Computed values

## K3S2 (No. 71)
r2SCAN+rVV10 results
formation energy: -1.15 eV/atom

## ScTaO4 (Cmmm)
PBEsol results
density: 6.81 g/cm³